crystal & space group & method & bulk elastic modulus [GPa] \\
\hline
ordered Na$_{0.4}$Li$_{1.6}$O & I4/mmm, tetragonal & r2SCAN & 80 \\